Computed values

Q: What does PET-OMAD-S+D3(BJ) (machine-learned potential) give for ZrSn2S2Se4 (C2/m)?
A: The shear modulus (VRH average) is 23.57 GPa, the Young's modulus (Voigt–Reuss–Hill average) is 59.52 GPa and the Poisson's ratio from the Hill-averaged bulk and shear moduli is 0.263.

Q: What does SevenNet-0+D3(BJ) (machine-learned potential) give for Ba3Sr2N2S2 (Cm)?
A: The shear modulus (VRH average) is 14.61 GPa, the Young's modulus (Voigt–Reuss–Hill average) is 38.33 GPa, the maximum zone-centre vibrational frequency of the computational cell is 313.1 1/cm, the mixing enthalpy with respect to C2/m Sr5N2S2 and C2/m Ba5N2S2 is 18.42 meV atom⁻¹, the Poisson's ratio from the Hill-averaged bulk and shear moduli is 0.312 and the speed of sound (longitudinal, polycrystalline) is 3.503 km s⁻¹.

Task: estimate the SevenNet-l3i5 (machine-learned potential) result for CaYSe2 (R-3m).
Answer: shear modulus (VRH average) 24.92 GPa, Young's modulus (Voigt–Reuss–Hill average) 65.04 GPa, second-order elastic constant C11 86.83 GPa, second-order elastic constant C12 33.29 GPa, second-order elastic constant C13 45.73 GPa and second-order elastic constant C33 77.72 GPa

Task: estimate the DFT-PBEsol result for Ni2SnO4 (Fd-3m) (remark: not the ground state).
Answer: shear modulus (VRH average) 47.59 GPa, Young's modulus (Voigt–Reuss–Hill average) 131.5 GPa, second-order elastic constant C11 226.4 GPa, second-order elastic constant C12 164.6 GPa, second-order elastic constant C44 63.52 GPa and maximum zone-centre vibrational frequency of the computational cell 601.3 1/cm

Task: estimate the DFT-PBEsol result for Ag6N2O6SeS (R3).
Answer: shear modulus (VRH average) 9.36 GPa, Young's modulus (Voigt–Reuss–Hill average) 26.33 GPa, maximum zone-centre vibrational frequency of the computational cell 991.7 1/cm, mixing enthalpy with respect to R3c Ag3NO3Se and R3c Ag3NO3S 1.899 meV atom⁻¹, Poisson's ratio from the Hill-averaged bulk and shear moduli 0.407 and speed of sound (longitudinal, polycrystalline) 3.059 km s⁻¹

Task: estimate the PET-OMAD-S (machine-learned potential) result for VHfTaC3 (P-3m1).
Answer: shear modulus (VRH average) 180.9 GPa, Young's modulus (Voigt–Reuss–Hill average) 445.0 GPa, second-order elastic constant C11 506.6 GPa, second-order elastic constant C12 143.6 GPa, second-order elastic constant C13 175.2 GPa and second-order elastic constant C33 469.0 GPa

Q: What does vdW-DF2 give for KSrBi (F-43m)?
A: The shear modulus (VRH average) is 10.12 GPa, the Young's modulus (Voigt–Reuss–Hill average) is 25.59 GPa, the second-order elastic constant C11 is 33.92 GPa, the second-order elastic constant C12 is 10.13 GPa and the second-order elastic constant C44 is 9.09 GPa.

Q: What does SevenNet-l3i5 (machine-learned potential) give for ZrRhAg2 (I4/mmm)?
A: The shear modulus (VRH average) is 29.08 GPa, the Young's modulus (Voigt–Reuss–Hill average) is 80.91 GPa, the second-order elastic constant C11 is 160.7 GPa, the second-order elastic constant C12 is 147.5 GPa, the second-order elastic constant C13 is 91.27 GPa and the second-order elastic constant C33 is 151.2 GPa.

Task: estimate the PET-OMAD-S (machine-learned potential) result for BaSr5Ga6 (Cm).
Answer: shear modulus (VRH average) 26.20 GPa, Young's modulus (Voigt–Reuss–Hill average) 58.91 GPa, maximum zone-centre vibrational frequency of the computational cell 232.4 1/cm, mixing enthalpy with respect to R-3m BaGa and R-3m SrGa 0.250 meV atom⁻¹, Poisson's ratio from the Hill-averaged bulk and shear moduli 0.124 and speed of sound (longitudinal, polycrystalline) 3.897 km s⁻¹

Q: What does PET-OMat-S (machine-learned potential) give for Co2Ir (P-6m2) (remark: not the ground state)?
A: The shear modulus (VRH average) is 112.9 GPa, the Young's modulus (Voigt–Reuss–Hill average) is 284.2 GPa, the second-order elastic constant C11 is 381.4 GPa, the second-order elastic constant C12 is 122.2 GPa, the second-order elastic constant C13 is 103.6 GPa and the second-order elastic constant C33 is 346.0 GPa.

Task: estimate the SevenNet-l3i5 (machine-learned potential) result for IrPtNi2Si2 (P4mm).
Answer: shear modulus (VRH average) 55.70 GPa, Young's modulus (Voigt–Reuss–Hill average) 156.1 GPa, second-order elastic constant C11 323.9 GPa, second-order elastic constant C12 233.4 GPa, second-order elastic constant C13 211.2 GPa and second-order elastic constant C33 434.3 GPa

Q: What does PET-OMat-S+D3(BJ) (machine-learned potential) give for ordered LaPtI0.5Br0.5 (C2/m)?
A: The shear modulus (VRH average) is 10.92 GPa, the Young's modulus (Voigt–Reuss–Hill average) is 29.31 GPa, the maximum zone-centre vibrational frequency of the computational cell is 171.4 1/cm, the mixing enthalpy with respect to P-3m1 LaPtI and P-3m1 LaPtBr is 1.733 meV atom⁻¹ and the Poisson's ratio from the Hill-averaged bulk and shear moduli is 0.343.

Q: What does Stillinger-Weber (force field) give for ordered HgS0.75Te0.25 (P-4m2)?
A: The shear modulus (VRH average) is 19.22 GPa, the Young's modulus (Voigt–Reuss–Hill average) is 52.05 GPa, the second-order elastic constant C11 is 82.08 GPa, the second-order elastic constant C12 is 42.40 GPa, the second-order elastic constant C13 is 51.28 GPa and the second-order elastic constant C33 is 80.91 GPa.

Q: What does DFT (LDA) give for ordered InP0.25As0.25Sb0.5 (P-4m2)?
A: The shear modulus (VRH average) is 24.43 GPa, the Young's modulus (Voigt–Reuss–Hill average) is 63.69 GPa, the second-order elastic constant C11 is 91.14 GPa, the second-order elastic constant C12 is 28.60 GPa, the second-order elastic constant C13 is 42.90 GPa and the second-order elastic constant C33 is 75.53 GPa.

Task: estimate the DFT-PBEsol result for ordered Al0.75Ga0.25P0.25Sb0.75 (Amm2).
Answer: shear modulus (VRH average) 31.08 GPa, Young's modulus (Voigt–Reuss–Hill average) 78.96 GPa, maximum zone-centre vibrational frequency of the computational cell 374.8 1/cm, Poisson's ratio from the Hill-averaged bulk and shear moduli 0.271, estimated Vickers hardness (empirical correlation) 4.692 GPa and speed of sound (longitudinal, polycrystalline) 4.824 km s⁻¹

Task: estimate the PET-OMAD-S (machine-learned potential) result for B2 CoGa (Pm-3m) (at 6 GPa).
Answer: shear modulus (VRH average) 70.54 GPa, Young's modulus (Voigt–Reuss–Hill average) 190.3 GPa, second-order elastic constant C11 248.8 GPa, second-order elastic constant C12 191.3 GPa, second-order elastic constant C44 126.5 GPa and Poisson's ratio from the Hill-averaged bulk and shear moduli 0.349